Nb6MnAs2 (space group P-62m, #189)
functional: DFT (r2SCAN)
average Bader volume of Nb: 15.8 Å^3
average Bader volume of Mn: 15.2 Å^3
average Bader volume of As: 19.8 Å^3

K2Co2F7 (space group Ama2, #40)
functional: hybrid DFT (HSE06)
calculated smallest direct band-gap energy Eg,dir: 1.96 eV

TiWMn2 (space group P4/mmm, #123)
functional: DFT (r2SCAN)
calculated band gap: 0.00 eV

Mn2Pd3Au3 (space group Immm, #71)
functional: DFT (r2SCAN)
first-neighbor distance r(Mn–Au): 2.71 angstrom
first-neighbor distance r(Mn–Pd): 2.73 angstrom
first-neighbor distance r(Pd–Au): 2.76 angstrom
smallest palladium–palladium separation d_min: 2.79 angstrom

Ba2CuTeO6 (space group I4/mmm, #139)
functional: r²SCAN shifted to the HSE06 gap
static index of refraction (electronic only): 2.09
high-frequency dielectric constant ε∞: 4.36
refractive index at a wavelength of 589 nm: 2.19
long-wavelength birefringence: 0.133
birefringence value (Δn) at λ = 589 nm: 0.181
Vd: 12

NpPuTe6 (space group Amm2, #38)
functional: r²SCAN+rVV10
smallest tellurium–tellurium separation d_min: 3.09 angstrom
first-neighbor distance r(Pu–Te): 3.20 angstrom
first-neighbor distance r(Np–Te): 3.21 angstrom

MnNiPdAl (space group F-43m, #216)
functional: DFT (r2SCAN)
R at λ = 450 nm: 45 %
R at λ = 550 nm: 45 %
R at λ = 633 nm: 47 %
R at λ = 650 nm: 47 %

Hf2Ni2Be15 (space group R-3m, #166)
functional: DFT (r2SCAN)
mean Bader charge on hafnium atoms: 1.45 e
mean Bader charge on nickel atoms: -3.96 e

RuPdGa2 (space group P4/mmm, #123)
functional: DFT (r2SCAN)
volume-specific absorption cross-section σ_abs/V of a small sphere in H₂O (400–700 nm): 17 μm²/μm³
volume-specific absorption cross-section σ_abs/V of a small sphere in H₂O (700–1350 nm): 6.2 μm²/μm³

Rb3Ac2BiSe6 (space group C2/m, #12)
functional: r²SCAN+rVV10
first-neighbor distance r(Bi–Se): 3.00 angstrom
first-neighbor distance r(Ac–Se): 3.11 angstrom
first-neighbor distance r(Rb–Se): 3.43 angstrom

Pd8Cu2Bi (space group C2/m)
functional: DFT (r2SCAN)
worst-axis resistivity scaling figure of merit ρ0 × λ: 17.3 ×10⁻¹⁶ Ω m²

Pd8Ge2Si (space group C2/m, #12)
functional: DFT (r2SCAN)
average Bader volume of Pd: 16.1 Å^3
average Bader volume of Ge: 12.4 Å^3
average Bader volume of Si: 10.3 Å^3